Calculated properties

Compound & Theory & Remark & Zn_Ir defect formation energy with chemical potentials from solid Zn and solid Ir [eV] & Energy of the impurity at this site relative to the same kind of site 4.4 Å deep (negative means more stable here) [eV] \\
\hline
Zn in place of one Ir atom 2.3 Å below the Al/Ir-terminated IrAl(110) surface & RPBE on rescaled rev-vdW-DF2 geometries & the same calculation in rev-vdW-DF2 missed its lab check on pure metals & 1.41 & -0.55 \\